According to Ziman's formula (on r²SCAN's electron-phonon coupling, with PBEsol's spin-orbit correction), LuTh2H6 in I4/mmm (spin-orbit: if heavy) has a temperature coefficient of the phonon-limited resistivity at 300 K (r2SCAN, with any spin-orbit correction) of 0.416 % per K.
At the Ziman's formula (on r²SCAN's electron-phonon coupling, with PBEsol's spin-orbit correction) level, WMoAlB2 in Cmcm (spin-orbit: if heavy) shows a temperature coefficient of the phonon-limited resistivity at 300 K (r2SCAN, with any spin-orbit correction) of 0.442 % per K.
At the Ziman's formula (on r²SCAN's electron-phonon coupling, with PBEsol's spin-orbit correction) level, YHfPd6 in Fm-3m (spin-orbit: if heavy) shows a temperature coefficient of the phonon-limited resistivity at 300 K (r2SCAN, with any spin-orbit correction) of 0.355 % per K.
At the Ziman's formula (on r²SCAN's electron-phonon coupling, with PBEsol's spin-orbit correction) level, TaZn3 in Pm-3m (spin-orbit: if heavy) shows a temperature coefficient of the phonon-limited resistivity at 300 K (r2SCAN, with any spin-orbit correction) of 0.358 % per K.
According to Ziman's formula (on r²SCAN's electron-phonon coupling, with PBEsol's spin-orbit correction), VWMo in P3m1 (spin-orbit: if heavy) has a temperature coefficient of the phonon-limited resistivity at 300 K (r2SCAN, with any spin-orbit correction) of 0.392 % per K.
At the Ziman's formula (on r²SCAN's electron-phonon coupling, with PBEsol's spin-orbit correction) level, HfTa4WGa4 in P4/m (spin-orbit: if heavy) shows a temperature coefficient of the phonon-limited resistivity at 300 K (r2SCAN, with any spin-orbit correction) of 0.358 % per K.
At the Ziman's formula (on r²SCAN's electron-phonon coupling, with PBEsol's spin-orbit correction) level, ReTcB4 in Pmmn (spin-orbit: if heavy) shows a temperature coefficient of the phonon-limited resistivity at 300 K (r2SCAN, with any spin-orbit correction) of 0.469 % per K.
At the Ziman's formula (on r²SCAN's electron-phonon coupling, with PBEsol's spin-orbit correction) level, NiCo2Te4 in Fd-3m (spin-orbit: if heavy) shows a temperature coefficient of the phonon-limited resistivity at 300 K (r2SCAN, with any spin-orbit correction) of 0.365 % per K.
According to Ziman's formula (on r²SCAN's electron-phonon coupling, with PBEsol's spin-orbit correction), LuPd2Ag2 in C2/m (spin-orbit: if heavy) has a temperature coefficient of the phonon-limited resistivity at 300 K (r2SCAN, with any spin-orbit correction) of 0.346 % per K.
According to Ziman's formula (on r²SCAN's electron-phonon coupling, with PBEsol's spin-orbit correction), HfZrSb in Pnma has a temperature coefficient of the phonon-limited resistivity at 300 K (r2SCAN, with any spin-orbit correction) of 0.352 % per K.
According to Ziman's formula (on r²SCAN's electron-phonon coupling, with PBEsol's spin-orbit correction), ordered Hf0.5Zr0.5Si in Amm2 (spin-orbit: if heavy) has a temperature coefficient of the phonon-limited resistivity at 300 K (r2SCAN, with any spin-orbit correction) of 0.398 % per K.
At the Ziman's formula (on r²SCAN's electron-phonon coupling, with PBEsol's spin-orbit correction) level, Li2PdSn in F-43m (spin-orbit: if heavy) shows a temperature coefficient of the phonon-limited resistivity at 300 K (r2SCAN, with any spin-orbit correction) of 0.366 % per K.
At the Ziman's formula (on r²SCAN's electron-phonon coupling, with PBEsol's spin-orbit correction) level, La2SbTe in R-3m (spin-orbit: if heavy) shows a temperature coefficient of the phonon-limited resistivity at 300 K (r2SCAN, with any spin-orbit correction) of 0.347 % per K.
At the Ziman's formula (on r²SCAN's electron-phonon coupling, with PBEsol's spin-orbit correction) level, Sc2TlC in R-3m (spin-orbit: if heavy) shows a temperature coefficient of the phonon-limited resistivity at 300 K (r2SCAN, with any spin-orbit correction) of 0.370 % per K.
At the Ziman's formula (on r²SCAN's electron-phonon coupling, with PBEsol's spin-orbit correction) level, Y2Bi2Te in P4/nmm (spin-orbit: if heavy) shows a temperature coefficient of the phonon-limited resistivity at 300 K (r2SCAN, with any spin-orbit correction) of 0.345 % per K.
According to Ziman's formula (on r²SCAN's electron-phonon coupling, with PBEsol's spin-orbit correction), LuTe3 in Cmcm (spin-orbit: if heavy) has a temperature coefficient of the phonon-limited resistivity at 300 K (r2SCAN, with any spin-orbit correction) of 0.343 % per K.